Simulation summary

Task: estimate the PBEsol result for a N-for-O substitution (site 6 of 12) in gamma-copper(II) molybdate (1 out of 24) (remark: doubtful).
Answer: substitution energy 3.95 eV